DFT results

| crystal | symmetry | case | method | remark | work function Φ [eV] |
|---|---|---|---|---|---|
| orthorhombic Y3Pd | Pnma, no. 62 | (100)-oriented surface, 10.4 Å thick | DFT (r2SCAN) | - | 2.71 |
| trigonal Co2AuCu3Sn6 | P312, no. 149 | (11-20)-oriented surface, 3.5 Å thick | DFT-PBEsol | - | 4.54 |
| TiMoSi | Pnma | (001) surface, 8.0 Å film | r²SCAN+D3(BJ)-ATM | - | 4.50 |
| monoclinic Hf2PtGe2 | C2/m, no. 12 | (010)-oriented surface, 8.1 Å thick | r²SCAN+SOC | - | 4.54 |
| Hf5N4 | I4/m | (100) surface, 7.1 Å film | BLYP | - | 2.00 |
| Ta3Pt4 | I4/mmm | (110) surface, 4.7 Å film | DFT (r2SCAN) | - | 4.61 |
| V | - | (0001)-oriented film, roughly 11 Å in thickness, outermost V sites occupied by Nb | DFT (r2SCAN) | - | 3.31 |
| ordered HfS0.5Se1.5 | - | arsenic-for-sulfur substitution in a sheet, 25% As doping | DFT-PBEsol | doubtful | 5.72 |
| NbV2Ga2 | - | (001) film, about 10 Å thick ({110} on the underlying tetragonal axes), with Ti for the outermost V | HSE12s | doubtful | 2.85 |
| W2N3 | - | S substituting for N (3-fold site) in a sheet, 1 in 21 | DFT (r2SCAN) | doubtful | 7.16 |
| tetragonal YSc2Pd3 | P4/mmm, no. 123 | (110)-oriented surface, 7.1 Å thick | DFT (r2SCAN) | - | 3.47 |
| rhombohedral Bi2AsTe | R-3m, no. 166 | (10-10)-oriented surface, 7.8 Å thick | v2-sregTM | - | 4.39 |
| rhombohedral CdSnSeTe | R3m, no. 160 | two-dimensional (2D) nanosheet, 3 layers thick | rev-vdW-DF2 | doubtful | 4.71 |
| hexagonal MgAg3Zn3 | P6_3/m, no. 176 | (10-10)-oriented surface, 13.0 Å thick | DFT (r2SCAN) | - | 4.51 |
| rhombohedral Zr2Nb2CN3 | R3m, no. 160 | (11-20)-oriented surface, 6.4 Å thick | DFT-PBEsol | - | 3.29 |
| tetragonal Sc4Zr | I4/m, no. 87 | (110)-oriented surface, 15.2 Å thick | r²SCAN+SOC | - | 2.95 |